Computed values

At the r²SCAN level, 119Sn Mössbauer spectroscopy of Pd12AlSn3 in P4/mmm, tetragonal shows a mean IS (vs. CaSnO3 or SnO2) of 1.70 mm/s.

According to r²SCAN, Ca7Pd2Ag2 in Imm2, orthorhombic has a plasma frequency of 3.22 eV, a Fermi velocity vF (rms) of 4.91 ×10⁵ m/s, an interconnect figure of merit ρλ of 24.7 ×10⁻¹⁶ Ω m², a minimum plasma frequency of 3.11 eV, a largest principal plasma frequency of 3.41 eV and a ρ × λ (best axis) of 23.1 ×10⁻¹⁶ Ω m².

At the r²SCAN level, 193Ir Mössbauer spectroscopy of Sc4Ir2Ag in R-3m, rhombohedral shows an Ir isomer shift δ (vs. Ir metal) of 2.38 mm/s.

At the r²SCAN level, Th7Ir3 in P63mc, hexagonal (remark: metallic, and in good metals electrons carry most of the heat) shows an electronic contribution to the thermal conductivity at 300 K (Wiedemann–Franz law) of 2.8 W/m·K, a bulk modulus divided by modulus of rigidity of 2.89, a longitudinal acoustic velocity of 2.97 km/s, a shear-wave speed cs of 1.45 km/s, an average sound velocity of 1.62 km/s, a Debye characteristic temperature of 160 K and a minimum lattice thermal conductivity of 0.36 W/m·K.

At the r²SCAN level, Ti2PdAl3 in P63/mmc, hexagonal shows a volume-specific absorption cross-section σ_abs/V of a small sphere in H₂O (400–700 nm) of 17 μm²/μm³ and a volume-specific absorption cross-section σ_abs/V of a small sphere in H₂O (700–1350 nm) of 5.1 μm²/μm³.

At the r²SCAN+U shifted to the HSE06 gap level, Mn3Sb(PO4)4 in Pm, monoclinic shows a n∞ of 1.87, a high-frequency dielectric constant ε∞ of 3.50, a real part of the complex refractive index at 589 nm of 1.91, a long-wavelength birefringence of 0.129, a refractive-index anisotropy at 589 nm of 0.366 and an E_onset (direct absorption, α = 1/μm) of 1.41 eV.

At the r²SCAN level, Pd6Ag5As in Immm, orthorhombic shows a CIE L* of 81, a redness (a*) of 1, a b* coordinate in CIELAB colour space of 7 and a colour coordinate C* (CIELAB) of 7.

According to HSE06, Li4BaCu3F12 in Im-3 has a computed minimum direct band gap of 5.72 eV.

According to r²SCAN+rVV10, Ti2NbS6 in C2/m has a stiffness matrix element C11 of 47.7 GPa, a stiffness matrix element C12 of 20.8 GPa, a stiffness matrix element C13 of 49.3 GPa, a stiffness matrix element C22 of 160 GPa, a stiffness matrix element C23 of 22.5 GPa and a stiffness matrix element C33 of 74.2 GPa.

According to r²SCAN, FePt3 in Cmmm, orthorhombic has an interband contribution to ε2 at 0.5 eV of 71, an interband contribution to ε2 at 0.75 eV of 56, an interband contribution to ε2 at 1 eV of 48, an interband contribution to ε2 at 1.25 eV of 47, an interband contribution to ε2 at 1.5 eV of 37 and an interband contribution to ε2 at 2 eV of 25.

According to r²SCAN, Ca3Ge2As4 in P21/c, monoclinic has a ∂Eg/∂p of -44.5 meV/GPa, a computed hydrostatic deformation potential of the gap (dE_g/dlnV) of 2.27 eV, a computed aV (lowest direct gap) of 2.13 eV and an inverse volume compressibility of 51.0 GPa.

At the r²SCAN level, AgMg2Nb2O8 in P-1, triclinic shows a computed minimum direct band gap of 0.78 eV.